crystal  space group  method  remark  ΔE_mix vs. R3m KInSbH and R3m RbInSbH [meV atom⁻¹]
Rb3KIn4Sb4H4  No. 160  PBEsol0  doubtful: it includes the strain energy of another functional's geometry  0.245